Simulation summary

Q: What does a calculation of effective masses (r2SCAN on HSE06's structure, without spin-orbit coupling) give for CdZn3O4 (space group P3m1)?
A: The separation ΔE between the top valence band and the next lower band at the hole band edge is 0.00 eV.

Task: estimate the a calculation of effective masses (r2SCAN on HSE06's structure, without spin-orbit coupling) result for Mg3SeS2 (space group Cc).
Answer: separation ΔE between the top valence band and the next lower band at the hole band edge 0.08 eV

Q: What does a calculation of effective masses (r2SCAN on HSE06's structure, without spin-orbit coupling) give for BaGaAlO4 (space group C2)?
A: The separation ΔE between the top valence band and the next lower band at the hole band edge is 0.27 eV.

Q: What does a calculation of effective masses (r2SCAN on HSE06's structure, without spin-orbit coupling) give for spinel Y2CdS4?
A: The separation ΔE between the top valence band and the next lower band at the hole band edge is 0.00 eV.

Q: What does a calculation of effective masses (r2SCAN on HSE06's structure, without spin-orbit coupling) give for hafnium carbodiimide (space group Pbcn)?
A: The separation ΔE between the top valence band and the next lower band at the hole band edge is 0.31 eV.

Task: estimate the a calculation of effective masses (r2SCAN on HSE06's structure, without spin-orbit coupling) result for CdZn3Se4 (space group P-43m).
Answer: separation ΔE between the top valence band and the next lower band at the hole band edge 0.00 eV

Q: What does a calculation of effective masses (r2SCAN on HSE06's structure, without spin-orbit coupling) give for Ga2AlAsTe3 (space group Cm)?
A: The separation ΔE between the top valence band and the next lower band at the hole band edge is 0.74 eV.

Q: What does a calculation of effective masses (r2SCAN on HSE06's structure, without spin-orbit coupling) give for ZnGaAlS4 (space group I-4)?
A: The separation ΔE between the top valence band and the next lower band at the hole band edge is 0.04 eV.